Calculated properties

| Compound | Space group | Case | Functional | Remark | Result |
|---|---|---|---|---|---|
| tetragonal Ag2CdI4 | I-42m, No. 121 | (100)-plane biaxial strain: +2.4% | DFT-r2SCAN | - | wavenumber of the lowest-lying optical phonon at the Brillouin zone centre (negative if imaginary) 27.21 cm-1; mean high-frequency relative permittivity 4.266; long-wavelength refractive index n_∞ averaged over polarisation directions 2.065 |
| rhombohedral Cs2K2CdP2 | R-3m, No. 166 | - | DFT-PBEsol | - | wavenumber of the lowest-lying optical phonon at the Brillouin zone centre (negative if imaginary) 36.08 cm-1 |
| trigonal Fe2Ga2S5 | P-3m1, No. 164 | - | r²SCAN+rVV10 | not the ground state | wavenumber of the lowest-lying optical phonon at the Brillouin zone centre (negative if imaginary) -413.4 cm-1 |
| trigonal ZrHf3Al2C2 | P3m1, No. 156 | - | DFT-PBEsol | - | wavenumber of the lowest-lying optical phonon at the Brillouin zone centre (negative if imaginary) 55.83 cm-1; ab-plane electron-phonon resistivity at room temperature 11.79 μΩ cm; phonon contribution to the c-axis resistivity at room temperature 47.78 μΩ cm; e-ph coupling constant 0.217; electron mean free path at room temperature 11.78 nm |
| rhombohedral Mg2Hg3Se3Te2 | R3m, No. 160 | (0001)-plane biaxial strain: +3% | N12 | - | wavenumber of the lowest-lying optical phonon at the Brillouin zone centre (negative if imaginary) 13.33 cm-1 |
| trigonal LiPd2Au9 | P-3m1, No. 164 | - | DFT-HSE06 | - | wavenumber of the lowest-lying optical phonon at the Brillouin zone centre (negative if imaginary) 48.29 cm-1 |
| orthorhombic SrInZn2Ga | Imm2, No. 44 | - | DFT-PBEsol | - | wavenumber of the lowest-lying optical phonon at the Brillouin zone centre (negative if imaginary) 73.58 cm-1; e-ph coupling constant 0.401; electron mean free path at room temperature 9.957 nm |
| cubic HfIrSb | F-43m, No. 216 | lattice fixed to that of TiIrSb | PET-OMAD-S (machine-learned potential) | - | wavenumber of the lowest-lying optical phonon at the Brillouin zone centre (negative if imaginary) 182.1 cm-1 |
| MgAg2SnS4 | P-42m | -1% biaxial strain in the (001) plane | DFT-HSE06 | - | wavenumber of the lowest-lying optical phonon at the Brillouin zone centre (negative if imaginary) 35.20 cm-1 |
| Rh2Ni3 | Immm | - | DFT-r2SCAN | - | wavenumber of the lowest-lying optical phonon at the Brillouin zone centre (negative if imaginary) 107.3 cm-1 |
| orthorhombic NiSbSe | Pmn2_1, No. 31 | - | PET-OMat-S (machine-learned potential) | - | wavenumber of the lowest-lying optical phonon at the Brillouin zone centre (negative if imaginary) 82.36 cm-1 |
| rhombohedral WGa2 | R-3m, No. 166 | - | DFT-HSE06 | - | wavenumber of the lowest-lying optical phonon at the Brillouin zone centre (negative if imaginary) 104.3 cm-1 |
| D03 Fe3Ge | - | - | DFT-HSE06 | - | wavenumber of the lowest-lying optical phonon at the Brillouin zone centre (negative if imaginary) 165.1 cm-1 |
| Sr5Se4Te | Immm | on the lattice of Ba5Se4Te | DFT-PBEsol | - | wavenumber of the lowest-lying optical phonon at the Brillouin zone centre (negative if imaginary) 44.40 cm-1; mean high-frequency relative permittivity 5.258; long-wavelength refractive index n_∞ averaged over polarisation directions 2.293 |
| NiAs-type TiSe | P6_3/mmc, No. 194 | (11-20)-plane biaxial strain: +2% | DFT-r2SCAN | - | wavenumber of the lowest-lying optical phonon at the Brillouin zone centre (negative if imaginary) 161.1 cm-1 |
| RbIrSe2 | R-3m | - | PET-OMAD-S (machine-learned potential) | - | wavenumber of the lowest-lying optical phonon at the Brillouin zone centre (negative if imaginary) 73.65 cm-1; κ_l,avg (300 K) 3.110 W m⁻¹ K⁻¹; 300 K lattice thermal conductivity (LTC) transverse to the c axis 4.131 W m⁻¹ K⁻¹; lattice thermal conductivity κ_L along c at room temperature 1.070 W m⁻¹ K⁻¹; Tr(κ_L)/3 at room temperature with zero isotopic mass variance 3.181 W m⁻¹ K⁻¹ |